Calculations on AlCl6Fr2Na (space group Fm-3m) with r2SCAN+rVV10 (remark: doubtful) yield a hole effective mass (harmonic mean over directions) of 2.091 mₑ.
With DFT-PBEsol, we obtain for Sr4TeSeH4 (space group P2/m) (remark: doubtful: it relaxed to a cell whose proportions differ from the given one's by over 8%) a hole effective mass (harmonic mean over directions) of 0.767 mₑ and an energy of mixing ΔE_mix (reference states: Sr2TeH2 and Sr2SeH2, both in space group I4/mmm) of 10.60 meV per atom.
Calculations on BSSe (space group P-1) with DFT-r2SCAN yield a hole effective mass (harmonic mean over directions) of 0.899 mₑ.
Calculations on BeCd3SeTe3 (space group R3m) with DFT-PBEsol yield a hole effective mass (harmonic mean over directions) of 0.326 mₑ, a VRH shear modulus G of 18.18 GPa, a Hill Young's modulus EH of 48.41 GPa, a highest Γ-point phonon frequency of the simulation cell of 423.3 1/cm, an energy of mixing ΔE_mix (reference states: BeCd3Se4 and BeCd3Te4, both in space group P-43m) of 11.57 meV per atom and a Poisson's ratio from the Hill-averaged bulk and shear moduli of 0.332.